{"compound": "Pd5SiSn", "space_group": "P4/mmm, no. 123", "system": "neutral Pd monovacancy (12-fold site), vs. pure elements, 28 atoms/cell", "method": "PBEsol", "formation energy [eV]": 1.29}
{"compound": "AlAs3Ga2", "space_group": "I-4m2, no. 119", "system": "Ge-for-As substitution (next to 2 Al and 2 Ga), 16.7% Ge doping, -1.2% biaxial strain in the (001) plane", "method": "PBEsol", "lattice constant a [Å]": 3.963, "lattice constant c [Å]": 17.55, "mean distance from the doped site to its 4 nearest neighbours [Å]": 2.457, "change in volume per atom [%]": 1.482}
{"compound": "paramontroseite vanadium dioxide", "space_group": "Pnma, no. 62", "system": "Na-for-vanadium substitution, 1/8 substitution", "method": "PBEsol", "density of states within about 0.4 eV of the Fermi level [states/eV per atom]": 0.364, "spin polarisation near the Fermi level [%]": 66.56, "net spin moment of the cell [μB]": 4, "largest spin moment on one atom [μB]": 0.961}
{"compound": "Pb7S5SeTe", "space_group": "Cm, no. 8", "system": "neutral S monovacancy (site 3 of 5), supercell of 42 atoms", "method": "GW (G₀W₀@PBEsol)", "theoretical widest gap near the Fermi level [eV]": 0.622, "theoretical gap between filled and empty levels [eV]": 0.622}
{"compound": "LaVO3", "space_group": "Pnma", "method": "PBEsol+DMFT", "remark": "not the ground state", "largest lasting moment of a d shell in the paramagnet [μB]": 1.886, "largest instantaneous moment of a d shell [μB]": 2.122}
{"compound": "Nb5C4N", "space_group": "R-3m", "system": "O substituting for N, 1 in 4", "method": "MACE-MPA-0 (machine-learned potential)", "substitution energy [eV]": -1.13}
{"compound": "Mo4Se10Ta", "space_group": "P1, no. 1", "system": "atomically thin sheet, 1-layer", "method": "rev-vdW-DF2", "density of states within about 0.2 eV of the Fermi level [states/eV per atom]": 0.435}
{"compound": "Ni3Rh (100)", "space_group": "I4/mmm, no. 139", "system": "film thickness 3.5 Å", "method": "PBEsol+DMFT", "largest lasting moment of a d shell in the paramagnet [μB]": 0.657, "largest instantaneous moment of a d shell [μB]": 1.232, "mass enhancement of the quasiparticles": 2.755}
{"compound": "InKS (001)", "space_group": "Cmcm, no. 63", "system": "film thickness 9.0 Å", "method": "PBEsol", "theoretical smallest direct gap [eV]": 1.365}
{"compound": "Co2CuPt2", "space_group": "Imm2, no. 44", "method": "BLYP", "remark": "doubtful: it includes the strain energy of another functional's geometry", "formation energy [eV/atom]": 0.03}
{"compound": "SrFe2NAs", "space_group": "Cmcm", "system": "P substituting for As, 1 in 6", "method": "r2SCAN+rVV10", "density of states within about 0.4 eV of the Fermi level [states/eV per atom]": 0.551, "spin polarisation near the Fermi level [%]": -13.56, "net spin moment of the cell [μB]": 37.31, "largest spin moment on one atom [μB]": 2.832}
{"compound": "Co4FeNi8 (110)", "space_group": "C2/m, no. 12", "system": "film thickness 9.5 Å", "method": "LDA", "work function [eV]": 4.57}
{"compound": "Fe6Nb7 mu phase", "method": "PBEsol+DMFT", "largest lasting moment of a d shell in the paramagnet [μB]": 0.955, "largest instantaneous moment of a d shell [μB]": 2.031, "mass enhancement of the quasiparticles": 1.966}
{"compound": "gahnite (zinc aluminate)", "system": "Re-for-Zn substitution, 1/8 substitution", "method": "PBEsol", "remark": "doubtful: a missing or small moment may come from starting with too little spin, or none", "net spin moment of the cell [μB]": 0.924, "largest spin moment on one atom [μB]": 0.609}
{"compound": "Sr2Cu", "space_group": "I4/mcm", "system": "(101) surface, 12.9 Å film", "method": "r2SCAN+SOC", "work function [eV]": 2.51}
{"compound": "Mg2Se3TeZn2 (010)", "space_group": "Cm, no. 8", "system": "film thickness 4.2 Å", "method": "r2SCAN", "electron affinity [eV]": 2.97}